First-principles data

YPt₃Al₉ [R32, #155] | r2SCAN | states at Fermi level with spin-orbit coupling 0.14 per eV per atom | cohesive energy with spin-orbit coupling 4.87 eV/atom